Calculated properties

DFT-PBEsol gives Ag6LiInS4 in I222 (remark: doubtful: the cell and its end members may not have kept one structure) an energy of mixing ΔE_mix (reference states: Ag3LiS2 and Ag3InS2, both in space group Ibam) of -15.36 meV per atom.